Simulation summary

Calculations on yttrium indium nitride (YIn7N8) in P4/mmm, #123 with PBEsol yield a density ρ of 8.134 g cm⁻³, a ⟨dNN⟩ of 2.301 angstrom, an a-axis lattice constant of 3.323 angstrom, a c-axis lattice parameter of 18.58 angstrom and an average distance from the In site to its 6 nearest neighbors of 2.337 angstrom.
With PBEsol, we obtain for hafnium tin oxide (HfSn3O8) in Pmmm, #47 a volume of 10.9 A^3/atom.
Calculations on lead tin titanium oxide (Pb3SnTi2O9) in Cm, #8 (under uniaxial strain of -1% in the [010] direction) with LDA (remark: doubtful: the cell may not be fully relaxed) yield a hole effective mass (harmonic mean over directions) of 0.572 mₑ, an energy difference ΔE with respect to the unstrained lattice of 0.918 meV atom⁻¹ and a uniaxial stress (tension positive) of -2.369 GPa.
With PBEsol, we obtain for titanium dioxide (TiO2) in P6222, #180 (applied [1-100]–[11-20] shear of +1.5%) (remark: without LO-TO splitting) a top zone-centre optical mode of 977 cm⁻¹. When unstrained TiO2 (rutile, P42/mnm) is measured, the highest zone-centre phonon is 24.78 THz (B2g mode, Raman scattering).
With PBEsol, we obtain for the Ag-Cu-Al compound AgCuAl in P3m1, #156 (under uniaxial strain of -2.4% in the [0001] direction) a volume of 14.5 A^3/atom.
Calculations on Hg3S2Se in P3m1, #156 (under 4 GPa pressure) with vdW-DF2 yield a volume of 28.4 A^3/atom.
With PBE, we obtain for Ti2N2O in Cc, #9 (-1.2% (001) biaxial strain) (remark: doubtful) a conduction-band effective mass of 1.46 mₑ.
Calculations on BiPd in P63/mmc with PBE yield a heat of formation of -0.31 eV atom⁻¹.
With LAK, we obtain for barium hafnium titanium oxide (Ba3HfTi2O9) in P4/mmm, #123 (remark: doubtful: it includes the strain energy of another functional's geometry) a heat of formation of -3.54 eV atom⁻¹.
Calculations on Heusler ZrCu2Al with PBE yield a single-crystal elastic constant C44 of 62.76 GPa, a νH of 0.338, a polycrystalline P-wave velocity of 5.340 km s⁻¹, a S-wave velocity of the polycrystalline material of 2.645 km s⁻¹ and a Debye temperature from elastic constants of 356.2 K.
Calculations on Fe3C4 in Fd-3m (on the lattice of Fe3O4) with PBEsol yield a calculated bandgap energy of 0.00 eV.
With PBEsol, we obtain for Y3AlO6 in R3 a volume of 12.5 A^3/atom.